Simulation summary

With rev-vdW-DF2, we obtain for the reaction cyclo[C(CC)CCCHCHCH]* → cyclo[C(C)CCCHCHCH]* + C* on Ru(10-15) a TS bond distance of the cleaving C–C bond of 2.09 angstrom, a TS imaginary mode frequency with a frozen slab (absolute value) of 341 cm-1, a net Bader charge of the adsorbate at the transition state of -1.64 e and a ΔZPE‡ (forward) of -0.07 eV.